Ti at the Σ5 (210)[001] symmetric tilt grain boundary in fcc Al, substituting for Al, 2.8 solute atoms per nm²
functional: DFT (r2SCAN)
closest Ti-Al approach: 2.70 Å
extra boundary-normal displacement of the grains compared with the clean boundary (positive = expansion): -0.05 Å